gaseous LaCl3(NHMe2)⁻, doublet, anion of: trichloro(dimethylamine)lanthanum
functional: ωB97X-D3(BJ)
largest Cl-La-N angle: 142 degrees